Computed values

Task: estimate the TASK on r²SCAN geometries result for anatase TiO2 (I41/amd) doped with H on 0.781% of the O sites (4.6×10²⁰ cm⁻³) (periodic array of neutral dopants, at the undoped r2SCAN lattice, no spin-orbit coupling) (remark: not checked against measurements).
Answer: Fermi energy E_F above the conduction-band minimum (CBM) 0.193 eV

Task: estimate the harmonic transition-state theory on rev-vdW-DF2 result for the reaction Mo(N(CH3)2)4* → Mo(CH3NCH2)(N(CH3)2)3* + H* on Si-terminated tetragonal MoSi2(112) (remark: this method missed its lab check on barriers).
Answer: log₁₀(k_−1/s⁻¹), reverse step, per site with θ = 1 for each reacting adsorbate, T = 300 °C -0.3 and log10 of the reaction probability per incident gas molecule at 300 °C 0.0

Q: What does r²SCAN give for ZrO2:(Si,Ce) in the polar Pca2₁ phase, on 3.12% and 3.12% of cation sites respectively (stress-free, one quasi-random Zr30SiCeO64 cell) (remark: not checked against measurements)?
A: The computed energy gap (counting any defect levels) is 2.4 eV.

Q: What does rev-vdW-DF2 give for N2H4* → 2 NH2* on Cl-precovered Mo(321) (7.2 Cl/nm²) (1.11 nm² cell) (remark: this method missed its lab check on clean surfaces' barriers; any barrier to entering the layer is left out)?
A: The transition-state energy referenced to the vapor-phase reactant is -1.25 eV.

Task: estimate the rev-vdW-DF2 result for the sublimation In2(C12H26N2O2)2(Me)2(s) → In2(C12H26N2O2)2(Me)2(g) (C12H26N2O2 has SMILES CN(C)CCN(CC(C)(C)[O-])CC(C)(C)[O-]) (molecular crystal, space group P21/c, 2 formula units per primitive cell, hypothetical packing copied from the Al analogue) (remark: this method missed its lab check on differences between like compounds; this functional's sublimation energies depend on the pseudopotentials).
Answer: vibrationless sublimation energy Δ_subE at 0 K 178.5 kJ/mol, sublimation enthalpy at 298 K from the static energy with a −2RT correction 173.5 kJ/mol, cohesive energy of the crystal relative to unrelaxed molecules 188.8 kJ/mol and molecular relaxation energy (gas-phase minimum minus isolated molecule at its crystal geometry) -10.3 kJ/mol

Q: What does LAK on r²SCAN geometries give for an O atom (bonded to 3 In and 1 Zn; 2.51 Å from the defect) at an O vacancy holding two H (charge 0; as two H on metals; the missing O was bonded to 1 In, 1 Ga and 2 Zn; nearest metals Ga at 1.6 Å, Zn at 1.9 Å, In at 2.5 Å, Zn at 2.7 Å and Zn at 3.4 Å) in amorphous In-Ga-Zn oxide (In:Ga:Zn = 4:2:3) (remark: such values missed their lab check; a learned potential made the glass)?
A: The NQCC C_Q for ¹⁷O is 3.63 MHz.

Q: What does r²SCAN give for a Zn atom (bonded to 4 O; 2.49 Å from the defect) at interstitial H (charge -1; as a hydroxyl; nearest metals Zn at 2.4 Å, Zn at 2.4 Å, Zn at 2.5 Å, Zn at 2.6 Å and Ga at 2.7 Å) in amorphous oxide of Ga and Zn in the atomic ratio 1:1 (remark: not checked against measurements; a learned potential made the glass; metals trap two of the electrons; includes a lasting rearrangement of the glass; without the cell's charged background, about 0.2 eV higher per unit of positive charge; with the core hole its sign may differ)?
A: The Zn 1s binding energy shift in the initial-state approximation, relative to the Zn mean in the pristine film is -0.79 eV and the initial-state Zn 1s core-level shift (CLS) from the same atom's binding energy in the pristine structure is -0.29 eV.

Q: What does HSE06 + transition-state theory with a kT/h prefactor give for a vacant O site near the boundary between a nitrided SiO2 film and the polar faces of the 4H polytype of SiC (0.4 Å into the amorphous SiO2 from interface 1, the Si face, (0001), of 4H-SiC against nitrided SiO2, total charge 0, reaction: Si-Si + HF → Si-F + H-Si) (remark: one path at one site in one model; may include a change elsewhere in the stack; not checked against measurements)?
A: The log10(k_f/s⁻¹) with zero-point energy correction at 125 °C is 0.7, the log10(k_f/s⁻¹) with zero-point energy correction at 400 °C is 5.9, the log10 of the ZPE-corrected reverse rate constant in s⁻¹ at 125 °C is -16.3 and the log10 of the ZPE-corrected reverse rate constant in s⁻¹ at 400 °C is -4.1.

Task: estimate the HSE06 on r²SCAN geometries result for I-substituted In2O3 (Ia-3, 4.17% of the O sublattice, dopant concentration 1.9×10²¹ cm⁻³) (periodic array of neutral dopants, at the undoped r2SCAN lattice, no spin-orbit coupling) (remark: not checked against measurements).
Answer: computed band center of the second-lowest in-gap dopant band relative to E_VBM 0.74 eV, computed second-lowest in-gap impurity band bottom above the VBM 0.72 eV, computed top of the second-lowest impurity band in the gap above the valence band edge 0.76 eV, filling of the second-lowest impurity band in the gap 100 %, share on I of the second-lowest impurity band in the gap 29 % and I-neighbor share of the second-lowest in-gap impurity band 4 %

Q: What does optB88-vdW//rev-vdW-DF2 give for the CH2C(O)O* + O* → CHC(O)O* + OH* step on the (100) surface of Ir (remark: the same calculation in rev-vdW-DF2 missed its lab check)?
A: The activation barrier with respect to the separately adsorbed reactants is 1.24 eV.

Q: What does harmonic transition-state theory on RPBE//rev-vdW-DF2 give for the reaction Al(N(CH3)2)3* → Al(N(CH3)2)2* + N(CH3)2* on Al/Cu-terminated θ-CuAl2(101)?
A: The log10 k_fwd (s⁻¹) at 200 °C is 9.2, the log10 k_fwd (s⁻¹) at 300 °C is 9.9, the log10 k_fwd (s⁻¹) at 400 °C is 10.4, the log₁₀(k_−1/s⁻¹), reverse step, per site with θ = 1 for each reacting adsorbate, T = 300 °C is 10.7 and the log10 of the reaction probability per incident gas molecule at 300 °C is -3.3.

Q: What does HSE06 at r²SCAN's lattice give for a complex of a N substitutional on O and an In substitutional on Sn in alpha-SnO (charge 0, Cs symmetry, local vibrational mode: the highest of 2) (remark: its lab check passed, but had no case like this)?
A: The harmonic vibrational wavenumber is 577 1/cm.